Relaxed structures from a DFT study of C on P's site at the Ga core of the 30° Shockley partial in GaP (F-43m)

They can include metastable forms and reference structures, such as a clean host or a free molecule. Learned potentials proposed many of the starting structures, and made any amorphous part.

The defect in the dipole's cell (CGa288P287, charge -1), relaxed in r2SCAN:
576
Lattice="20.6184 -18.908 0.9328 19.5518 18.908 -0.8187 0 0 15.4207" pbc="T T T"
P 12.015 9.05 -0.346
Ga 27.628 9.821 -0.274
P 16.536 5.898 -0.175
Ga 25.453 6.663 -0.188
P 18.742 9.034 -0.157
P 25.415 9.024 -0.199
Ga 14.26 9.831 -0.225
Ga 20.971 9.814 -0.15
P 14.285 12.196 -0.2
P 21.078 2.742 -0.067
Ga 16.603 3.542 -0.111
Ga 23.301 3.526 -0.089
P 23.229 5.885 -0.143
Ga 18.77 6.675 -0.144
P 20.97 12.175 -0.117
Ga 16.528 12.976 -0.128
Ga 23.192 12.957 -0.144
P 23.211 15.318 -0.072
Ga 21.184 0.384 0.044
Ga 30.043 3.471 -0.029
P 16.589 15.336 -0.044
Ga 18.829 16.135 -0.018
P 12.473 -0.441 0.141
Ga 14.628 0.398 0.053
Ga 25.832 -2.74 0.229
Ga 12.494 -2.809 0.279
P 30.424 -3.438 0.38
Ga 10.317 -6.062 0.453
Ga 30.407 -5.821 0.477
P 10.347 -3.745 0.457
P 8.071 -6.742 0.571
Ga 5.863 -2.792 0.689
Ga 32.675 -2.649 0.824
P 5.905 -0.413 0.823
Ga 3.756 0.424 0.929
P 39.638 -0.405 1.06
Ga 37.431 0.398 1.117
P 32.825 -0.299 1.213
P 4.054 2.774 1.156
Ga 6.324 3.544 1.219
P 6.382 5.907 1.318
Ga 32.859 3.512 1.489
P 33.166 5.892 1.485
Ga 8.637 6.668 1.498
P 9.214 -0.602 1.616
P 10.986 2.699 1.625
C 30.959 2.91 1.641
Ga 28.782 6.721 1.607
P 28.746 9.071 1.632
Ga 10.894 9.869 1.556
Ga 13.215 3.533 1.732
P 13.162 5.895 1.657
P 26.573 5.893 1.724
Ga 15.403 6.681 1.738
P 15.386 9.043 1.716
Ga 24.307 9.806 1.737
P 17.728 2.748 1.841
P 24.414 2.746 1.843
Ga 26.635 3.521 1.783
P 19.888 5.889 1.792
Ga 22.116 6.667 1.784
P 22.083 9.028 1.773
Ga 17.624 9.823 1.768
P 17.637 12.185 1.802
P 24.297 12.166 1.766
Ga 19.868 12.97 1.821
P 28.957 -0.324 1.871
Ga 24.539 0.388 1.936
Ga 19.957 3.53 1.85
P 19.917 15.332 1.902
Ga 22.143 16.13 1.884
P 15.652 -0.399 2.034
P 22.324 -0.404 1.972
Ga 11.305 0.375 1.995
Ga 17.864 0.393 1.991
P 17.996 -16.142 2.124
Ga 20.217 -15.345 2.09
P 20.233 -3.547 2.107
Ga 15.778 -2.758 2.133
Ga 22.459 -2.76 2.108
Ga 30.94 0.948 2.139
P 20.29 -12.983 2.166
Ga 15.821 -12.22 2.226
Ga 22.52 -12.195 2.175
P 15.853 -9.85 2.248
P 22.55 -9.832 2.202
Ga 18.072 -9.058 2.205
Ga 24.786 -9.043 2.245
P 18.062 -6.695 2.188
P 24.786 -6.679 2.218
Ga 20.285 -5.907 2.171
P 13.573 -3.561 2.223
P 26.997 -3.507 2.194
Ga 29.232 -2.647 2.228
Ga 13.612 -5.924 2.265
Ga 27.024 -5.872 2.285
Ga 9.191 -2.891 2.309
P 29.279 -9.86 2.39
Ga 11.419 -9.08 2.374
P 11.405 -6.726 2.401
P 31.533 -6.66 2.438
Ga 6.96 -5.966 2.513
Ga 33.782 -5.891 2.644
P 6.975 -3.611 2.563
Ga 7.213 0.391 2.631
P 33.83 -3.528 2.723
Ga 36.096 -2.766 2.822
P 2.729 -0.408 2.862
Ga 0.528 0.404 2.917
P 36.319 -0.41 3.021
Ga 34.118 0.377 3.111
P 7.497 2.711 3.134
P 34.188 2.762 3.303
Ga 30.043 3.618 3.305
Ga 32.09 6.717 3.414
Ga 9.777 3.448 3.477
P 9.773 5.839 3.458
P 29.875 5.966 3.512
P 12.015 9.048 3.51
Ga 12.013 6.669 3.56
Ga 14.257 9.837 3.63
Ga 27.64 9.825 3.578
P 14.352 2.744 3.703
P 27.803 2.773 3.672
Ga 16.592 3.531 3.749
P 16.53 5.891 3.681
P 23.237 5.889 3.709
Ga 18.766 6.672 3.713
Ga 25.461 6.673 3.651
P 18.743 9.033 3.698
P 25.421 9.034 3.654
Ga 20.974 9.816 3.705
P 14.275 12.205 3.654
P 20.981 12.18 3.736
Ga 16.519 12.977 3.731
Ga 23.207 12.966 3.71
Ga 27.82 0.4 3.798
P 21.082 2.745 3.787
Ga 23.302 3.528 3.763
P 16.571 15.337 3.818
P 23.257 15.333 3.78
Ga 18.809 16.134 3.841
P 19.006 -0.401 3.91
P 25.622 -0.396 3.895
Ga 14.476 0.393 3.932
Ga 21.215 0.388 3.89
P 21.323 -16.137 4.011
Ga 16.848 -15.354 4.05
Ga 23.561 -15.34 4.023
Ga 19.116 -2.759 4.025
P 12.231 -0.417 4.04
P 16.948 -12.989 4.134
P 23.636 -12.979 4.106
Ga 19.168 -12.2 4.1
P 19.194 -9.836 4.128
Ga 21.421 -9.049 4.125
P 21.411 -6.688 4.107
Ga 16.952 -5.908 4.117
Ga 23.644 -5.903 4.13
P 16.902 -3.549 4.057
P 23.594 -3.544 4.056
Ga 12.44 -2.772 4.138
Ga 25.827 -2.743 4.086
Ga 25.879 -12.196 4.168
P 25.915 -9.829 4.185
Ga 14.755 -9.057 4.184
P 14.738 -6.699 4.176
P 28.173 -6.659 4.238
P 30.444 -3.435 4.229
P 12.546 -9.846 4.27
Ga 28.158 -9.037 4.289
Ga 10.262 -5.905 4.317
Ga 30.413 -5.819 4.327
P 10.222 -3.511 4.328
P 8.064 -6.725 4.428
Ga 5.936 -2.792 4.538
P 6.186 -0.423 4.633
Ga 31.011 0.675 4.64
Ga 32.729 -2.718 4.664
Ga 3.937 0.396 4.75
P 39.568 -0.405 4.93
Ga 37.362 0.401 4.994
P 4.085 2.76 5
P 33.037 -0.404 5.054
Ga 6.342 3.533 5.059
P 6.392 5.901 5.162
Ga 33.176 3.6 5.281
P 33.204 5.956 5.33
Ga 8.641 6.667 5.346
P 30.975 2.908 5.376
Ga 10.893 9.87 5.41
P 10.942 2.675 5.505
P 13.15 5.879 5.517
Ga 28.779 6.696 5.464
P 28.75 9.053 5.487
Ga 13.195 3.51 5.598
Ga 26.657 3.537 5.584
P 19.891 5.888 5.646
P 26.567 5.899 5.574
Ga 15.395 6.672 5.593
Ga 22.119 6.666 5.636
P 15.383 9.037 5.567
P 22.082 9.026 5.628
Ga 17.622 9.818 5.622
Ga 24.306 9.801 5.592
P 24.292 12.16 5.627
P 29.084 -0.321 5.703
P 17.733 2.749 5.693
P 24.431 2.75 5.687
Ga 19.96 3.53 5.704
P 17.638 12.18 5.652
Ga 19.87 12.969 5.671
P 19.923 15.331 5.745
Ga 22.149 16.135 5.724
P 15.673 -0.404 5.83
P 22.312 -0.402 5.841
Ga 17.879 0.392 5.812
Ga 24.52 0.392 5.809
Ga 20.198 -15.344 5.942
P 17.968 -16.138 5.967
P 20.283 -12.982 6.02
Ga 22.513 -12.191 6.031
P 18.066 -6.684 6.048
Ga 20.29 -5.902 6.029
P 13.576 -3.568 6.045
P 20.234 -3.543 5.967
P 27.002 -3.509 6.045
Ga 15.78 -2.763 5.972
Ga 22.459 -2.758 5.965
Ga 11.175 0.366 6.046
Ga 15.858 -12.182 6.077
P 15.868 -9.824 6.106
P 22.547 -9.828 6.057
Ga 18.086 -9.044 6.062
Ga 24.784 -9.042 6.101
P 24.787 -6.678 6.072
Ga 13.616 -5.929 6.104
Ga 27.027 -5.875 6.139
Ga 29.241 -2.652 6.073
P 29.28 -9.86 6.241
Ga 11.42 -9.086 6.194
P 11.407 -6.734 6.192
P 31.53 -6.659 6.294
Ga 6.955 -5.978 6.38
Ga 9.158 -2.889 6.378
Ga 33.78 -5.899 6.514
P 6.951 -3.628 6.457
P 33.824 -3.538 6.609
P 2.76 -0.401 6.65
Ga 36.083 -2.76 6.691
Ga 0.552 0.404 6.721
Ga 7.081 0.408 6.686
P 36.255 -0.398 6.92
Ga 34.035 0.424 7.033
P 7.457 2.739 7.012
P 9.155 -0.596 7.064
P 34.227 2.786 7.2
Ga 9.753 3.468 7.347
P 9.764 5.851 7.316
Ga 32.093 6.721 7.277
Ga 29.911 3.594 7.362
P 29.877 5.952 7.388
Ga 12.009 6.672 7.415
P 12.014 9.049 7.364
Ga 27.634 9.809 7.429
P 27.725 2.776 7.539
P 16.536 5.899 7.536
Ga 25.456 6.662 7.511
P 25.418 9.022 7.509
Ga 14.26 9.829 7.485
P 14.285 12.194 7.509
Ga 27.901 0.424 7.602
P 14.376 2.744 7.556
P 21.086 2.744 7.641
Ga 16.604 3.542 7.601
Ga 23.311 3.526 7.612
P 23.233 5.885 7.565
Ga 18.771 6.675 7.567
P 18.742 9.034 7.554
Ga 20.972 9.813 7.56
P 20.97 12.174 7.593
Ga 16.528 12.974 7.582
Ga 23.192 12.955 7.567
P 23.211 15.317 7.638
P 25.679 -0.388 7.725
P 16.59 15.334 7.665
Ga 18.83 16.134 7.692
P 18.971 -0.397 7.772
Ga 14.628 0.398 7.763
Ga 21.189 0.385 7.752
P 21.327 -16.137 7.852
Ga 16.89 -15.348 7.929
Ga 23.567 -15.343 7.863
P 16.886 -3.542 7.914
P 23.601 -3.54 7.91
Ga 19.104 -2.755 7.881
Ga 25.834 -2.74 7.934
P 12.472 -0.441 7.852
P 16.956 -12.982 7.993
P 23.638 -12.982 7.952
Ga 19.175 -12.196 7.959
Ga 25.883 -12.207 8.016
P 19.2 -9.833 7.985
P 25.914 -9.837 8.038
Ga 14.747 -9.051 8.042
Ga 21.426 -9.047 7.983
P 14.724 -6.69 8.035
P 21.417 -6.685 7.962
Ga 16.942 -5.903 7.974
Ga 23.649 -5.899 7.984
Ga 12.494 -2.81 7.989
P 12.528 -9.826 8.126
Ga 28.157 -9.044 8.144
P 28.168 -6.666 8.095
P 30.425 -3.442 8.09
Ga 10.318 -6.064 8.163
Ga 30.408 -5.826 8.185
P 10.347 -3.747 8.168
P 8.074 -6.752 8.28
Ga 5.864 -2.794 8.4
Ga 32.692 -2.693 8.534
P 5.905 -0.414 8.534
Ga 3.755 0.423 8.638
P 39.637 -0.406 8.768
Ga 37.429 0.397 8.823
P 32.862 -0.35 8.936
P 4.049 2.773 8.866
Ga 6.321 3.544 8.929
P 6.38 5.906 9.029
Ga 33.159 3.599 9.162
P 33.198 5.951 9.193
Ga 8.635 6.666 9.209
P 9.214 -0.603 9.327
P 10.985 2.699 9.335
P 30.946 2.896 9.332
Ga 28.771 6.717 9.33
P 28.748 9.066 9.347
Ga 10.893 9.866 9.266
Ga 13.214 3.533 9.443
P 13.162 5.895 9.368
P 26.568 5.896 9.436
Ga 15.403 6.681 9.448
P 15.386 9.044 9.427
Ga 24.31 9.803 9.448
Ga 26.635 3.533 9.489
P 19.892 5.888 9.503
Ga 22.12 6.665 9.495
P 22.086 9.026 9.484
Ga 17.624 9.823 9.479
P 17.636 12.184 9.513
P 24.298 12.163 9.476
Ga 19.868 12.97 9.531
P 28.892 -0.387 9.589
Ga 24.547 0.388 9.643
P 17.734 2.749 9.551
P 24.42 2.746 9.551
Ga 19.965 3.529 9.561
P 19.916 15.332 9.612
Ga 22.142 16.13 9.594
P 15.653 -0.398 9.744
P 22.33 -0.402 9.681
Ga 11.305 0.375 9.706
Ga 17.866 0.393 9.7
P 18.003 -16.142 9.834
Ga 20.223 -15.346 9.801
P 20.235 -3.543 9.816
Ga 15.779 -2.758 9.844
Ga 22.461 -2.758 9.817
P 20.29 -12.984 9.876
Ga 15.858 -12.187 9.936
Ga 22.52 -12.198 9.886
P 22.547 -9.835 9.913
Ga 18.085 -9.046 9.915
P 18.067 -6.686 9.898
P 24.778 -6.688 9.928
Ga 20.29 -5.902 9.881
P 13.574 -3.561 9.934
P 26.976 -3.532 9.905
Ga 29.21 -2.701 9.944
P 15.866 -9.828 9.958
Ga 24.783 -9.05 9.955
Ga 13.613 -5.924 9.976
Ga 27.015 -5.892 9.996
Ga 9.191 -2.893 10.02
Ga 30.941 0.639 9.966
P 29.277 -9.861 10.1
Ga 11.422 -9.083 10.086
P 11.406 -6.729 10.112
P 31.532 -6.663 10.149
Ga 6.963 -5.974 10.223
P 6.976 -3.617 10.273
Ga 7.212 0.391 10.341
Ga 33.785 -5.905 10.36
P 33.837 -3.545 10.442
Ga 36.101 -2.773 10.535
P 2.729 -0.408 10.571
Ga 0.528 0.404 10.627
P 36.335 -0.416 10.735
Ga 34.14 0.365 10.834
P 7.495 2.712 10.844
P 34.239 2.753 11.049
Ga 32.1 6.709 11.149
Ga 9.777 3.448 11.187
P 9.773 5.839 11.168
P 12.014 9.048 11.221
Ga 29.903 3.678 11.317
P 29.863 6.006 11.264
Ga 12.012 6.669 11.27
Ga 14.257 9.835 11.343
Ga 27.644 9.815 11.299
P 14.353 2.744 11.412
P 27.737 2.753 11.417
P 16.531 5.891 11.391
P 23.239 5.887 11.422
Ga 18.767 6.672 11.423
Ga 25.462 6.671 11.374
P 18.743 9.033 11.408
P 25.423 9.032 11.367
Ga 20.975 9.816 11.414
P 14.276 12.202 11.371
P 20.982 12.18 11.446
Ga 16.519 12.975 11.443
Ga 23.207 12.966 11.42
Ga 27.81 0.372 11.538
P 21.092 2.746 11.5
Ga 16.594 3.531 11.458
Ga 23.316 3.527 11.483
P 16.572 15.335 11.533
P 23.257 15.333 11.49
P 19.008 -0.4 11.62
P 25.609 -0.404 11.612
Ga 14.476 0.393 11.642
Ga 21.217 0.388 11.6
Ga 18.809 16.133 11.553
P 21.319 -16.137 11.727
Ga 23.559 -15.341 11.735
Ga 19.117 -2.758 11.736
Ga 16.891 -15.353 11.782
P 16.955 -12.986 11.849
P 23.635 -12.98 11.817
Ga 19.174 -12.198 11.813
P 19.196 -9.834 11.84
Ga 21.422 -9.05 11.837
P 21.41 -6.689 11.818
Ga 16.953 -5.908 11.828
Ga 23.642 -5.907 11.841
P 16.903 -3.548 11.767
P 23.588 -3.548 11.768
Ga 12.44 -2.773 11.849
Ga 25.819 -2.753 11.799
P 12.231 -0.417 11.75
Ga 25.878 -12.198 11.879
P 25.913 -9.831 11.897
Ga 14.756 -9.056 11.899
P 14.738 -6.699 11.888
P 28.171 -6.664 11.95
P 30.441 -3.441 11.944
P 12.546 -9.851 11.983
Ga 28.157 -9.041 12.001
Ga 10.262 -5.908 12.028
Ga 30.413 -5.825 12.04
P 10.222 -3.513 12.038
P 8.066 -6.732 12.141
Ga 5.936 -2.793 12.246
P 6.186 -0.423 12.343
Ga 32.731 -2.724 12.377
Ga 3.937 0.396 12.461
Ga 31.017 0.647 12.451
P 39.575 -0.406 12.641
Ga 37.372 0.402 12.711
P 4.085 2.76 12.712
P 33.064 -0.411 12.783
Ga 6.342 3.533 12.77
P 6.392 5.901 12.873
Ga 33.171 3.584 13.015
P 33.199 5.943 13.059
Ga 8.641 6.668 13.057
Ga 10.893 9.87 13.122
P 10.942 2.675 13.215
P 30.977 2.864 13.231
P 13.15 5.879 13.227
Ga 28.78 6.692 13.238
P 28.75 9.051 13.218
Ga 13.195 3.51 13.307
P 26.567 5.896 13.298
Ga 15.395 6.672 13.303
Ga 22.118 6.666 13.348
P 15.383 9.036 13.279
P 22.082 9.025 13.338
Ga 17.623 9.818 13.332
Ga 24.305 9.801 13.304
P 24.291 12.16 13.337
P 29.065 -0.337 13.441
P 17.734 2.748 13.402
P 24.434 2.749 13.419
Ga 19.961 3.529 13.413
Ga 26.662 3.535 13.36
P 19.891 5.888 13.356
P 17.639 12.18 13.364
Ga 19.871 12.969 13.381
Ga 22.15 16.135 13.434
P 15.673 -0.405 13.54
Ga 17.879 0.392 13.522
Ga 24.512 0.389 13.528
P 19.923 15.331 13.456
P 22.305 -0.404 13.553
P 17.969 -16.139 13.709
Ga 20.198 -15.345 13.666
P 20.282 -12.983 13.735
Ga 22.513 -12.192 13.743
Ga 20.287 -5.904 13.741
P 20.232 -3.545 13.678
Ga 15.78 -2.764 13.683
Ga 22.457 -2.76 13.678
Ga 15.853 -12.19 13.794
P 15.865 -9.829 13.819
P 22.546 -9.83 13.769
Ga 18.083 -9.048 13.774
Ga 24.783 -9.044 13.812
P 18.064 -6.687 13.759
P 24.784 -6.681 13.784
Ga 13.616 -5.93 13.816
P 13.576 -3.569 13.756
P 26.995 -3.516 13.757
Ga 29.233 -2.667 13.791
Ga 11.176 0.366 13.756
Ga 11.419 -9.089 13.912
P 11.407 -6.736 13.904
Ga 27.023 -5.88 13.85
P 29.28 -9.86 13.953
P 31.53 -6.658 14.008
Ga 6.954 -5.976 14.089
Ga 9.158 -2.888 14.088
Ga 33.779 -5.892 14.229
P 6.951 -3.627 14.166
P 33.818 -3.53 14.33
Ga 36.081 -2.757 14.403
P 2.762 -0.401 14.361
Ga 0.555 0.404 14.435
Ga 7.082 0.409 14.395
P 36.266 -0.397 14.632
P 7.459 2.739 14.722
P 9.155 -0.595 14.774
Ga 34.055 0.435 14.764
P 34.17 2.792 14.965
P 9.765 5.851 15.026
Ga 32.074 6.711 15.012
Ga 9.754 3.468 15.057
P 29.889 5.875 15.128
Ga 12.009 6.672 15.126
Ga 27.881 0.422 15.344
P 14.375 2.744 15.266
P 27.774 2.772 15.289
P 25.666 -0.393 15.44
P 18.967 -0.4 15.483
P 21.331 -16.138 15.569
Ga 23.57 -15.343 15.576
P 16.885 -3.545 15.625
P 23.599 -3.542 15.622
Ga 19.102 -2.758 15.592
Ga 16.842 -15.353 15.663
P 16.947 -12.988 15.709
P 23.64 -12.981 15.663
Ga 19.167 -12.201 15.672
Ga 25.884 -12.206 15.728
P 19.196 -9.837 15.696
P 25.915 -9.836 15.75
Ga 21.422 -9.049 15.694
P 14.722 -6.695 15.746
P 21.415 -6.688 15.674
Ga 16.939 -5.907 15.685
Ga 23.646 -5.901 15.696
P 12.525 -9.834 15.838
Ga 14.742 -9.058 15.756
P 28.169 -6.663 15.806
Ga 28.157 -9.042 15.855
